First-principles data

In2NAs (110) [No. 26], 16.9 Å film / r2SCAN+SOC / ionization potential: 5.07 eV
cesium dibromoiodide (CsIBr2) [No. 166], (10-10) facet, 7.4 Å film / HSE12 / ionization potential: 6.90 eV
Zn2Hg2CdSe5 (100) [No. 119], 4.2 Å film / PBEsol / ionization potential: 5.39 eV
GaAl4As2Sb3 [Cm], (010) surface, 4.2 Å film / HISS+SOC / ionization potential: 5.94 eV
LaSrAsS (11-20) [No. 160], 8.6 Å film / HSE06 / ionization potential: 4.06 eV
EuRbS2 (11-20) [No. 166], 8.3 Å film / PBEsol / ionization potential: 4.16 eV
CaSb2F12 [No. 2], freestanding sheet, 1 layer / HSE06+D3 / ionization potential: 12.56 eV
cobalt phosphosulfide (CoPS) [No. 14], (010) facet, 5.3 Å film / r2SCAN / ionization potential: 5.16 eV
Ag2S3 (100) [No. 43], 9.0 Å film / HISS / ionization potential: 6.52 eV
SnGe2 (100) [No. 12], 12.6 Å film, hydrogen-capped / PBEsol / ionization potential: 4.27 eV
VMo2O6 (001) [No. 136], 4.2 Å film / AM05 / ionization potential: 4.68 eV
LaSeO3F (100) [No. 2], 9.2 Å film / TM / ionization potential: 6.96 eV
SiAsS, V_{Si}^{0} defect in a sheet, 36-atom cell / HSE06 / ionization potential: 5.99 eV
SnGe4Se4Te (11-20) [No. 160], 8.0 Å film / LAK / ionization potential: 4.98 eV
Cd4Se3Te (11-20) [No. 160], 10.9 Å film / r2SCAN / ionization potential: 5.75 eV
CrNaF6 (001) [No. 225], 8.1 Å film / r2SCAN+rVV10 / ionization potential: 8.17 eV
AlGaAsSb (010) [No. 26], 14.4 Å film / r2SCAN / ionization potential: 4.82 eV
BiMnS2Br (100) [No. 12], 18.7 Å film / LDA (remark: not the ground state) / ionization potential: 4.14 eV
Al3InAs4 (11-20) [No. 156], 6.1 Å film / HSE06 / ionization potential: 5.84 eV
SnHf2S6, V_{Hf}^{0} defect in a sheet, 36-atom cell / PBEsol / ionization potential: 6.39 eV
IrSiTe (010) [No. 14], 6.3 Å film / r2SCAN / ionization potential: 4.92 eV
BeCd2SeTe2 [Imm2], (010) surface, 4.3 Å film / r2SCAN / ionization potential: 5.09 eV
TaFeSr2O6 (010) [No. 14], 11.2 Å film / r2SCAN (remark: not the ground state) / ionization potential: 5.26 eV
ZrHf2S4Se2, freestanding sheet / mBEEF / ionization potential: 6.72 eV